- CaMn2Ge2 (I4/mmm): PBE formation energy -0.33 eV per atom
- Ba5HTe2F7 (#1): r2SCAN+rVV10 formation energy -3.28 eV per atom
- B-Ta2O5 (C2/c), no spin: r2SCAN+U formation energy -3.20 eV per atom; vs expt.: Ta2O5 (phase not stated): formation enthalpy -2100 kJ/mol (298 K)
- ZnCoS2 (#122): r2SCAN formation energy -0.73 eV per atom
- Mg4MoSiO9 (#115): PBE formation energy -2.47 eV per atom
- Lu2NiSn (#225): r2SCAN formation energy -0.43 eV per atom
- VNiPt2 (#139): r2SCAN formation energy -0.49 eV per atom
- AgBiO2 (#11): r2SCAN formation energy -0.80 eV per atom
- KNa3SiO4 (#2): r2SCAN formation energy -2.25 eV per atom
- Mg2ZnGa (#225): r2SCAN formation energy -0.10 eV per atom
- Ca3CrSbO3 (#176): r2SCAN+rVV10 formation energy -2.35 eV per atom
- lead orthosilicate (#5): r2SCAN+rVV10 formation energy -1.97 eV per atom; vs expt.: Pb2SiO4 (phase not stated): formation enthalpy -1.937 eV/atom (298 K)
- TbPd6Au (#225): r2SCAN formation energy -0.49 eV per atom
- MnRhAs (#129): r2SCAN formation energy -0.47 eV per atom
- NaLiRu2O6 (#148): r2SCAN formation energy -1.40 eV per atom
- ScMgCuHg (#216): r2SCAN formation energy -0.30 eV per atom